DFT results

Within r2SCAN on r2SCAN+rVV10 geometries, an O atom (in C2H6AlO3; bonded to O and C; accepting an H bond from O) of the adsorbed product of the step O-AlMe2* + O3 → O-AlMe(CH2-OOOH)* (earlier: AlMe3 monomer binds at O-H and loses Me as CH4) on α-cristobalite SiO2(101) with 4.9 single silanols per nm² (coverage 0.61 per nm²) (remark: the product may have lower forms) is found to have a Bader charge of O (ground state) of -0.56 e, a Bader charge of O (with the core hole, counting its charge) of -0.31 e and an adsorbate's gain of Bader electrons with the core hole (which overstates the charge transfer) of 0.10.
An O atom (in C2H3O; bonded to C, and to Hf of the surface) of reacted acetic acid (split into C2H3O (on Hf and O) and OH (on Hf)) on bare (001) surface of monoclinic HfO2 (adsorbate coverage of 0.95 per nm²) was studied in r2SCAN on r2SCAN+rVV10 geometries (remark: the surface is metastable, as it has a lower form; other products may be lower), where its Bader charge of O (ground state) equals -1.27 e, its Bader charge of O (with the core hole, counting its charge) equals -0.74 e and its adsorbate's gain of Bader electrons with the core hole (which overstates the charge transfer) equals 0.32.
Within r2SCAN on r2SCAN+rVV10 geometries, a surface O atom (bonded to H and 2 Al, and to In of the adsorbate; donating 2 H bonds to O; level with the adsorbate-free surface's top heavy atom; one of 2 alike) beside intact adsorbed InCl3 on hydroxylated (0001) surface of α-Al2O3 with a bridging OH density of 15.3 nm⁻² (adsorbate coverage of 0.73 per nm²) is found to have a Bader charge of O (ground state) of -1.49 e, a Bader charge of O (with the core hole, counting its charge) of -0.92 e and a range of the initial-state O 1s shifts over the like atoms (highest less lowest) of 0.09 eV.